Computed values

PBEsol+SOC gives Be5Fe in #216 (magnetic moments reversed on every other (001) plane) a DOS near E_F (about ±0.4 eV) of 0.589 states/eV per atom, a largest atomic spin magnetic moment of 1.145 μ_B, a largest single-atom μ_orb (magnitude) of 0.065 μ_B and a relative energy vs. the run started from ferromagnetic order of 34.92 meV per Fe atom. PBEsol predicts that FePt2 in I41/amd (no spin) has a DOS near E_F (about ±0.4 eV) of 1.860 states/eV per atom and a relative energy vs. the run started from ferromagnetic order of 708.5 meV per Fe atom. LDA predicts that TiIr in #51 has a DOS near E_F (about ±0.4 eV) of 0.832 states/eV per atom. HSE06 gives Pd2Ni13 in #2 a DOS near E_F (about ±0.4 eV) of 0.332 states/eV per atom, a spin polarization near the Fermi level of -37.86 % and a largest atomic spin magnetic moment of 1.046 μ_B. optB86b-vdW predicts that Ti2ZrTaW4Si4 in #38 (using the Hf2ZrTaW4Si4 cell parameters) has a DOS near E_F (about ±0.4 eV) of 0.747 states/eV per atom. r2SCAN gives InCuO in P21/m a DOS near E_F (about ±0.4 eV) of 0.130 states/eV per atom. r2SCAN predicts that AgCr4MnSe8 in #216 (-2.4% (001) biaxial strain) has a DOS near E_F (about ±0.4 eV) of 0.233 states/eV per atom, a spin polarization near the Fermi level of 76.51 % and a largest atomic spin magnetic moment of 4.101 μ_B. r2SCAN predicts that TaTi3Co12 in #71 (remark: doubtful) has a DOS near E_F (about ±0.4 eV) of 0.789 states/eV per atom, a spin polarization near the Fermi level of -66.03 % and a largest atomic spin magnetic moment of 1.575 μ_B. PBEsol gives Sn5Ge3Pb4 in #156 a DOS near E_F (about ±0.4 eV) of 0.310 states/eV per atom. PBEsol gives La5Ag2Sn in #140 a DOS near E_F (about ±0.4 eV) of 1.336 states/eV per atom, a modulus of rigidity (Hill average) of 16.05 GPa, a Young's modulus (Voigt–Reuss–Hill average) of 43.09 GPa, a stiffness matrix element C11 of 67.98 GPa, a stiffness matrix element C12 of 39.30 GPa and a stiffness matrix element C13 of 34.11 GPa. r2SCAN+D3(BJ) gives Ta4SeS11 in #6 (biaxially strained by +2% in the (010) plane, cell otherwise fixed) a DOS near E_F (about ±0.4 eV) of 0.170 states/eV per atom, a strain energy of 5.548 meV per atom and an avg. in-plane stress (+ = tension) of 2.107 GPa. PBEsol predicts that TiMo2 in #194 (using the TiCr2 cell parameters) has a DOS near E_F (about ±0.4 eV) of 0.740 states/eV per atom. LDA predicts that Ru3GaGe2 in P63/mmc has a DOS near E_F (about ±0.4 eV) of 1.232 states/eV per atom. HLE17 predicts that Hf3Zr2VN6 in #156 (biaxially strained by +2% in the (0001) plane, cell otherwise fixed) has a DOS near E_F (about ±0.4 eV) of 0.504 states/eV per atom. BLYP gives HfCoSi in #62 (biaxially strained by +2.4% in the (001) plane, cell otherwise fixed) a DOS near E_F (about ±0.4 eV) of 0.701 states/eV per atom. LDA gives Ir4SiGe in Pmn21 a DOS near E_F (about ±0.4 eV) of 0.535 states/eV per atom. mBEEF gives CuAg3V4O12 in #71 (+3% (001) biaxial strain) (remark: doubtful: the average over energy may be far from the value at the Fermi level itself, and can even change the other way) a DOS near E_F (about ±0.4 eV) of 0.373 states/eV per atom. HSE03 predicts that TiMnIrRu in #216 has a DOS near E_F (about ±0.4 eV) of 0.533 states/eV per atom, a spin polarization near the Fermi level of 63.78 % and a largest atomic spin magnetic moment of 4.119 μ_B. AM05 predicts that CaScMn2Ge2 in #164 (parallel spins) has a DOS near E_F (about ±0.4 eV) of 0.878 states/eV per atom, a spin polarization near the Fermi level of -50.06 % and a largest atomic spin magnetic moment of 2.955 μ_B. r2SCAN predicts that ScCu7O12 in #204 (using the YCu7O12 cell parameters) has a DOS near E_F (about ±0.4 eV) of 0.383 states/eV per atom. PBEsol gives MoVPt2S8 in #3 (using the MoVPt2Se8 cell parameters) a DOS near E_F (about ±0.4 eV) of 0.415 states/eV per atom, a spin polarization near the Fermi level of -14.44 % and a largest atomic spin magnetic moment of 0.881 μ_B. SG4 predicts that W5Ge3 in #140 has a DOS near E_F (about ±0.4 eV) of 0.623 states/eV per atom. r2SCAN predicts that CuRh2Se4 in #227 has a DOS near E_F (about ±0.4 eV) of 0.448 states/eV per atom. r2SCAN+D3(BJ) predicts that NbSe2 in #194 (-2% (0001) biaxial strain) has a DOS near E_F (about ±0.4 eV) of 0.575 states/eV per atom, a strain energy of 9.824 meV per atom and an avg. in-plane stress (+ = tension) of -3.802 GPa.